Computed values

cubic AlMo2Ti (F-43m) by r²SCAN => volume per atom 15.5 Å³ per atom
ScCo4Sn (F-43m) by r²SCAN => real part of the dielectric constant at a wavelength of 633 nm -8.5, imaginary part of the dielectric constant at a wavelength of 633 nm 42